Computed values

Formula, Symmetry, Case, measured, Theory, Remark, Result
RhGe, Pnma, (101) surface, -, r2SCAN meta-GGA, -, surface energy per unit area 1.57 J/m^2
CaCN₂ (calcium cyanamide), "P6₃/mmc, hexagonal", -, -, r²SCAN+rVV10, -, bulk modulus B_0 78 GPa
NaFeTiO₄, "Pmc2₁, orthorhombic", -, -, r²SCAN+U, -, shear modulus μ 85 GPa; tensile modulus 215 GPa
monoclinic arsenic telluride, -, -, "band gap = 1.0 eV (monoclinic, 0 K)", HSE06 hybrid DFT, -, calculated E_g (direct) 0.88 eV
RbSc3Te5, C2/m, -, -, r²SCAN+rVV10, -, net magnetic moment μ 0.00 μB per atom
ZnBeScAlO5, Pc, -, -, r2SCAN meta-GGA, -, bulk modulus B_0 191 GPa
SrAl₂ThO₆, "I4/mmm, tetragonal", -, -, r2SCAN meta-GGA, -, net magnetic moment μ 0.00 μB per atom
D022 hafnium trialuminide, -, -, -, r2SCAN meta-GGA, -, E_f -0.42 eV/atom
LaPd₆Ag, "P4/mmm, tetragonal", -, -, r2SCAN meta-GGA, -, net magnetic moment μ 0.00 μB per atom
Sr₁₁PdTa₈O₃₂, "P2, monoclinic", -, -, HSE06 hybrid DFT, -, net magnetic moment μ 0.00 μB per atom
SrCaI₄(101) surface, "P2₁2₁2₁, orthorhombic", -, -, r²SCAN+rVV10, -, E_vac − E_VBM 6.16 eV
CsLiZnAl2Te5, P2221, (010) surface, -, "HSE06, as a correction to r²SCAN+rVV10", -, IP (HSE06) 2.03 eV; HSE06 electron affinity of the most stable surface -0.04 eV
CsTa₁₆C₈P₄Se₈, "P-6m2, hexagonal", -, -, r2SCAN meta-GGA, -, average volume per atom 18.4 Å³ per atom
Zr25Te48, P2/m, -, -, r2SCAN meta-GGA, -, E_f -1.07 eV/atom
Ba₄CaH₄(CN₂)₃, "P4/mbm, tetragonal", -, -, r2SCAN meta-GGA, -, E_f -0.82 eV/atom
Al₇Si₄As₇, "P3m1, trigonal", -, -, r2SCAN meta-GGA, -, E_f -0.45 eV/atom
Li₃InO₃, "P1, triclinic", -, -, HSE06 hybrid DFT, -, calculated E_g (direct) 4.96 eV; calculated E_g^SOC 4.80 eV
NbMo₃Co₄Si₄, "Pm, monoclinic", -, -, r2SCAN meta-GGA, -, mean formation energy of a set of vacancies 1.87 eV
Zn5S3F4, P21212, -, -, r²SCAN+rVV10, -, density ρ 4.57 g/cm3; energy above the convex hull of competing phases 36 meV/atom; E_coh 3.53 eV/atom
V3Pd2C2, R-3m, -, -, r2SCAN meta-GGA, -, average volume per atom 11.5 Å³ per atom
VWO₅, "C2/m, monoclinic", -, -, r²SCAN+U+rVV10, the magnetic order is undecided, maximum local moment m_max 0.70 μB; magnetization 0.13 T; E(lowest non-FM order) − E(FM) 0.0 meV per magnetic atom
BaCu₃PaSe₅(101) surface, "C2/m, monoclinic", -, -, r2SCAN meta-GGA, -, surface energy per unit area 0.28 J/m^2
Mg₃SiSe, "R-3m, rhombohedral", -, -, r²SCAN+rVV10, -, E_f -0.65 eV/atom
BaCe4O6, Cmcm, -, -, r2SCAN meta-GGA, -, bulk modulus B_0 101 GPa
MnPd₈Cu₂, "C2/m, monoclinic", -, -, r2SCAN meta-GGA, -, E_f -0.17 eV/atom
cubic perovskite rubidium magnesium chloride, -, -, -, evGW0 from r²SCAN, -, evGW0 direct band gap 8.63 eV
NbNi6Al, Pm-3m, -, -, r2SCAN meta-GGA, -, bulk modulus B_0 217 GPa
hcp cadmium(0001) surface, -, -, Cd (phase not stated): mean surface energy = 0.675 J/m² (563 to 573 K), r²SCAN+rVV10, -, surface energy per unit area 0.51 J/m^2
Pd₁₂Cu₆Al, "R-3, rhombohedral", -, -, r2SCAN meta-GGA, -, net magnetic moment μ 0.00 μB per atom
CsIr4Al2As2, P4/mmm, -, -, r2SCAN meta-GGA, -, average volume per atom 19.4 Å³ per atom
CsTh₅Rh₁₆Ge₁₀As₄, "P4/mmm, tetragonal", -, -, r2SCAN meta-GGA, -, net magnetic moment μ 0.00 μB per atom
Ba₂Ta₅O₉, "P4/mmm, tetragonal", -, -, r2SCAN meta-GGA, -, density ρ 10.35 g/cm3; energy above the convex hull of competing phases 15 meV/atom; E_coh 7.17 eV/atom; DOS at E_F 0.13 per eV per atom